First-principles data

- H interstitial near the Ge(001) interface with Al2O3, 2.2 Å into the amorphous Al2O3 from interface 2, the lower (001) face of Ge against Al2O3, bonded to 1 O at charge +1, bonded to 1 O at charge -1: HSE06 (remark: one site in one model; a metastable level; the H stays a proton, with its electrons on the stack's own atoms; this method missed its lab check) thermodynamic charge-state transition energy (0/-1) from the top of the germanium valence band 0.21 eV, thermodynamic transition level (0/-1), energy below the conduction band minimum of Ge 0.45 eV, (0/-1) charge transition level above the VBM of amorphous Al2O3 2.47 eV, trap level (0/-1) below E_C of a-Al2O3 2.97 eV
- O interstitial near the Ge(001) interface with GeO2, 1.2 Å into the Ge from interface 1, bonded to 2 Ge at charge 0, bonded to 2 Ge at charge -2: HISS (remark: one site in one model; a metastable level in HSE06; its rebonding leaves an atom further out short of a bond; not converged with the cell's size; its depth differs with its charge; the same calculation in HSE06 missed its lab check) thermodynamic charge-state transition energy (-1/-2) from the top of the germanium valence band 0.78 eV
- a Ge dangling bond (backed by three Ge) with B in place of the Ge near the interface of HfO2 on Ge(001), 0.6 Å into the Ge from interface 2, the lower (001) face of Ge against HfO2: TASK (remark: one site in one model; the same calculation in HSE06 missed its lab check) thermodynamic charge-state transition energy (0/-1) from the top of the germanium valence band 0.52 eV